| compound | case | functional | remark | moment on the Co solute atom [Bohr magnetons] |
|---|---|---|---|---|
| Co solute at the fcc Ir Σ5 (001) twist boundary | substitutional at Ir site, 2.71 solute atoms/nm² | GGA-PBEsol | the functionals differ on the solute's moment | 1.04 |